We ran DFT-r2SCAN on Ca4BiAsO (space group I4mm) (at 600 K) and found that its frequency below which phonons contribute 50% of κL in 100 nm grains is 54 1/cm and its frequency below which phonons contribute 90% of κL in 100 nm grains is 257 1/cm.

We ran HSE06+SOC on holes in Ag3In(PO4)2 (space group C2/m, no. 12) and found that its max. power factor/τ (T = 300 K) is 12 ×10¹⁰ W/(m K² s), its max. power factor/τ (T = 600 K) is 14 ×10¹⁰ W/(m K² s) and its max. power factor/τ (T = 900 K) is 12 ×10¹⁰ W/(m K² s).

We ran r2SCAN+rVV10 on rhombohedral Sb2Te3 and found that its linear thermal expansion coefficient αa at 300 K is 15.1 ppm/K, its linear thermal expansion coefficient αb at 300 K is 15.1 ppm/K and its linear thermal expansion coefficient along the c axis at 300 K is 15.4 ppm/K.

We ran r2SCAN+U on Co2B2O5 (space group P-1, no. 2) (T/K = 600) and found that its phonon frequency below which 50% of the heat is carried is 70 1/cm and its phonon frequency below which 90% of the heat is carried is 215 1/cm.

We ran DFT-r2SCAN on Ca4BiSbO (space group I4mm) and found that its Kurtz–Perry effective second-harmonic generation coefficient dKP is 2.53 pm/V, its largest second-harmonic generation d coefficient for all-parallel polarisations is 2.81 pm/V and its Miller δ is 0.007 pm/V.

We ran DFT-r2SCAN on Li2BeSiS4 (space group I-4) and found that its root mean square atomic displacement (Li, ∥ c, 298 K) is 0.154 Å, its √⟨u_⊥c²⟩ of Li at 298 K is 0.127 Å, its root mean square atomic displacement (Be, ∥ c, 298 K) is 0.102 Å, its √⟨u_⊥c²⟩ of Be at 298 K is 0.102 Å, its root mean square atomic displacement (Si, ∥ c, 298 K) is 0.085 Å and its √⟨u_⊥c²⟩ of Si at 298 K is 0.085 Å.

When Ba4ZrN4 (space group P-1, no. 2) is calculated with DFT-r2SCAN, the vibrational Helmholtz energy A_vib at 50 K is 39 meV/atom, the vibrational Helmholtz energy A_vib at 100 K is 34 meV/atom, the vibrational Helmholtz energy A_vib at 200 K is 14 meV/atom, the vibrational Helmholtz energy A_vib at 298 K is -16 meV/atom, the vibrational Helmholtz energy A_vib at 600 K is -148 meV/atom and the vibrational Helmholtz energy A_vib at 1000 K is -382 meV/atom.

We ran r2SCAN+SOC on Ca2AgSi3 (space group Fmmm, no. 69) (remark: The undoped crystal's own electrons and holes change the coefficient by 10 μV/K or more up to 10²¹ per cm³ at 300 K, up to 10²¹ at 600 K and up to 10²¹ at 900 K, and the second set's often at heavier doping and lower temperature too. Those values, of which some even have their sign reversed, hang on the overlap, and on giving electrons and holes the same relaxation time. r2SCAN can close a real gap. HSE06 gives these bands no gap) and found that its intrinsic charge-carrier density (ni, 300 K) is 7.8e+20 cm⁻³, its intrinsic charge-carrier density (ni, 600 K) is 8.1e+20 cm⁻³ and its intrinsic charge-carrier density (ni, 900 K) is 8.7e+20 cm⁻³.

When electrons in Al2O3 (space group C2/m) is calculated with HSE06+SOC, the S at carrier concentration 1e+18 cm⁻³ and T = 600 K is -473 μV/K, the S at carrier concentration 1e+19 cm⁻³ and T = 600 K is -278 μV/K and the S at carrier concentration 1e+20 cm⁻³ and T = 600 K is -110 μV/K.

We ran r2SCAN+SOC on holes in YScW2N6 (space group C2/c, no. 15) and found that its max. power factor/τ (T = 300 K) is 8.0 ×10¹⁰ W/(m K² s), its max. power factor/τ (T = 600 K) is 20 ×10¹⁰ W/(m K² s) and its max. power factor/τ (T = 900 K) is 28 ×10¹⁰ W/(m K² s).

When BiCd2SbO6 (space group R3, no. 146) (T/K = 300) is calculated with DFT-r2SCAN, the phonon frequency below which 50% of the heat is carried is 43 1/cm and the phonon frequency below which 90% of the heat is carried is 132 1/cm.

We ran r2SCAN+SOC on La2CuSbS5 (space group Ima2, no. 46) and found that its σa/τ (undoped, 900 K) is 0.00053 ×10¹⁸ per Ω m s, its undoped conductivity σ along lattice vector b divided by scattering time τ at 900 K is 0.00022 ×10¹⁸ per Ω m s and its intrinsic c-axis conductivity per unit relaxation time (σc/τ) at T = 900 K is 7.6e-05 ×10¹⁸ per Ω m s.

We ran DFT-r2SCAN on rutile MgF2 and found that its average on-site force constant of Mg is 200 N/m and its average on-site force constant of F is 129 N/m.

We ran r2SCAN+rVV10 and r2SCAN on BaYCuTe3 (space group Cmcm, no. 63) and found that its average ħω_LO is 18 meV.

When ordered Hg0.5Zn0.5Te (space group Pmn2_1, no. 31) is calculated with r2SCAN+rVV10, the computed E_gap is 0.5 eV.

When β-PrZnPO (space group R-3m, no. 166) is calculated with DFT-r2SCAN, the distance between the nearest praseodymium and oxygen atoms is 2.40 Å and the distance between the nearest zinc and phosphorus atoms is 2.41 Å.

When the Zn 2p level in La3Zn22 (space group I4_1/amd, no. 141) (reference: zinc, in space group 194) is calculated with DFT-r2SCAN, the binding energy relative to the Fermi level is 1021.58 eV, the core-level shift (CLS) is -0.22 eV, the initial-state BE shift is -0.17 eV and the final-state contribution to the core-level shift is -0.05 eV.

When electron carriers in Ruddlesden–Popper Ba3Hf2S7 (space group I4/mmm, no. 139) is calculated with HSE06+SOC, the S at carrier concentration 1e+18 cm⁻³ and T = 900 K is -548 μV/K, the S at carrier concentration 1e+19 cm⁻³ and T = 900 K is -350 μV/K and the S at carrier concentration 1e+20 cm⁻³ and T = 900 K is -163 μV/K.

We ran PBEsol+SOC on Hf4AlSnC2 (space group P-6m2, no. 187) and found that its (1/ρ)(dρ/dT) at 300 K is 0.39 % per K, its specific electrical resistance at 77 K is 2.4 μΩ-cm, its lowest 8 nm nanowire resistivity among the three axes at 300 K is 27 μΩ-cm, its electronic mean free path λ at T = 300 K weighted by contribution to the current is 12 nm, its τ_Drude (300 K) is 18 fs and its electronic thermal conductivity LσT at 300 K (Wiedemann–Franz) is 43 W/(m K).

When BiGaAlSe4 (space group P4/nnc, no. 126) (T/K = 600) is calculated with r2SCAN+rVV10, the phonon thermal conductivity (κph) is 1.6 W/(m K), the isotope-pure lattice thermal conductivity (LTC) is 1.6 W/(m K), the polycrystalline lattice thermal conductivity (100 nm grain size) is 1.1 W/(m K), the lattice component of thermal diffusivity is 1.0 mm²/s, the CV is 1.51 MJ/(m³ K) and the anharmonic phonon line width in % of frequency (heat-capacity-weighted average) is 2.7.

We ran DFT-r2SCAN on Li3FeN2 (space group Ibam) (at 600 K) and found that its force from third-order IFCs as % of that from second-order IFCs at classical thermal displacements is 26, its percentage of the inverse lifetime of heat-carrying phonons due to four-phonon collisions is 15 and its coherences' conductivity κC as a percentage of total lattice thermal conductivity is 14.

We ran r2SCAN+U+rVV10 and HSE06 on AuTiF6 (space group P-1) and found that its highest LO frequency of the IR-active modes is 761 1/cm.

When CaScGaS4 (space group Imma) is calculated with DFT-r2SCAN, the average vibrational frequency of the calcium atoms is 211 1/cm, the average vibrational frequency of the scandium atoms is 198 1/cm, the average vibrational frequency of the gallium atoms is 168 1/cm and the average vibrational frequency of the sulfur atoms is 234 1/cm.

We ran DFT-r2SCAN on Tl6TeO6 (space group R-3, no. 148) and found that its static dielectric constant is 27.

We ran DFT-r2SCAN on CdSiN2 (space group I-42d, no. 122) and found that its average vibrational frequency of the cadmium atoms is 129 1/cm, its average vibrational frequency of the silicon atoms is 518 1/cm and its average vibrational frequency of the nitrogen atoms is 607 1/cm.

We ran DFT-HSE06 on La5InSe8 (space group I-4, no. 82) and found that its optical dielectric constant is 8.95, its real part of the refractive index is 2.99, its birefringence Δn is 0.059, its below-bandgap Fresnel reflectance is 0.249 and its high-frequency polarizability α∞ is 65.5 Å³ per formula unit.

When electrons in BaGa2Sb2O7 (space group R32) is calculated with r2SCAN+SOC, the max. power factor/τ (T = 300 K) is 14 ×10¹⁰ W/(m K² s), the max. power factor/τ (T = 600 K) is 27 ×10¹⁰ W/(m K² s) and the max. power factor/τ (T = 900 K) is 35 ×10¹⁰ W/(m K² s).

When GaGeSe (space group R-3m, no. 166) (T/K = 600) is calculated with r2SCAN+rVV10, the v_median of heat carriers along the axis of largest κ is 1.7 km/s and the median lifetime of heat-carrying phonons along the direction of highest thermal conductivity is 19 ps.

We ran r2SCAN+U and HSE06 on CrSnGeO6 (space group P42nm) and found that its elastic stiffness C11 is 312 GPa, its elastic stiffness C12 is 200 GPa, its elastic stiffness C13 is 167 GPa, its elastic stiffness C33 is 480 GPa, its elastic stiffness C44 is 36.6 GPa and its elastic stiffness C66 is 231 GPa.

When Ag2ScGaS4 (space group I-4, no. 82) is calculated with DFT-r2SCAN, the root mean square atomic displacement (Ag, ∥ c, 298 K) is 0.202 Å, the √⟨u_⊥c²⟩ of Ag at 298 K is 0.187 Å, the root mean square atomic displacement (Sc, ∥ c, 298 K) is 0.117 Å, the √⟨u_⊥c²⟩ of Sc at 298 K is 0.126 Å, the root mean square atomic displacement (Ga, ∥ c, 298 K) is 0.122 Å and the √⟨u_⊥c²⟩ of Ga at 298 K is 0.121 Å.

We ran DFT-r2SCAN on half-Heusler HfPdSn (space group F-43m, no. 216) and found that its specific heat at constant volume at 298 K is 0.178 J/g·K.

When ZnBeTe2 (space group Pmn2_1, no. 31) is calculated with DFT-r2SCAN, the Kurtz–Perry effective second-harmonic generation coefficient dKP is 21.2 pm/V, the largest second-harmonic generation d coefficient for all-parallel polarisations is 30.0 pm/V and the Miller δ is 0.082 pm/V.